DFT results

HSE12s run on HfCuNiAl [P6₃mc, hexagonal] finished: calculated band gap = 0.00 eV
HSE06 run on Na₂LiInBr₂Cl₄ [P1, triclinic], uniaxial strain ε = -0.8% along [100] finished: calculated band gap = 4.65 eV
LDA run on Au2In2SeS3 [Cm] finished: calculated band gap = 1.76 eV
r²SCAN run on Cd3MgSeTe3 [R3m] finished: calculated band gap = 0.94 eV
PBEsol run on K₄GaBr₅ [I4, tetragonal], biaxial ε∥ = +3%, (001) plane finished: calculated band gap = 3.35 eV
LDA run on ScTiRh₄Ge₄ [Cmmm, orthorhombic] finished: calculated band gap = 0.00 eV
r2SCAN+D3(BJ) run on VTe₂ (vanadium ditelluride) [R3m, rhombohedral] finished: calculated band gap = 0.00 eV
sX-LDA run on Si₃GeTe₄I₄ [P1, triclinic] finished: calculated band gap = 1.05 eV